## C1 Hf1 N2 Ti2 in Imm2, -1% uniaxial strain along [100]
GGA-PBE results
electronic density of states near the Fermi level (within about 0.2 eV): 0.359 states/eV per atom

## Bi2 In2 Pt1 in C2/c
GGA-PBE results
electronic density of states near the Fermi level (within about 0.2 eV): 0.453 states/eV per atom